{"compound": "orthorhombic Mg5LaGe2", "space_group": "Immm", "method": "r2SCAN", "hyperbolic bandwidth [eV]": 0.00, "mean imaginary part of the interband dielectric function from 800 to 2500 nm": 39}
{"compound": "tetragonal SnRhCa", "space_group": "P4/nmm", "method": "r2SCAN", "hyperbolic bandwidth [eV]": 0.00, "mean imaginary part of the interband dielectric function from 800 to 2500 nm": 19}
{"compound": "SrCu4Ge2", "space_group": "Cmmm", "method": "r2SCAN", "hyperbolic bandwidth [eV]": 0.00, "mean imaginary part of the interband dielectric function from 800 to 2500 nm": 18}
{"compound": "Y2MgCoC", "space_group": "P4/mmm", "method": "r2SCAN", "hyperbolic bandwidth [eV]": 0.00, "mean imaginary part of the interband dielectric function from 800 to 2500 nm": 27}
{"compound": "FeCo2", "space_group": "I4/mmm", "method": "r2SCAN", "hyperbolic bandwidth [eV]": 0.00, "mean imaginary part of the interband dielectric function from 800 to 2500 nm": 19}
{"compound": "rhombohedral Sn5In2", "space_group": "R-3m", "method": "r2SCAN", "hyperbolic bandwidth [eV]": 0.00, "mean imaginary part of the interband dielectric function from 800 to 2500 nm": 61}
{"compound": "CaMg2Pd2Sn2", "space_group": "R-3m", "method": "r2SCAN", "hyperbolic bandwidth [eV]": 0.00, "mean imaginary part of the interband dielectric function from 800 to 2500 nm": 32}
{"compound": "rhombohedral Mo3VZr2", "space_group": "R-3m", "method": "r2SCAN", "hyperbolic bandwidth [eV]": 0.00, "mean imaginary part of the interband dielectric function from 800 to 2500 nm": 48}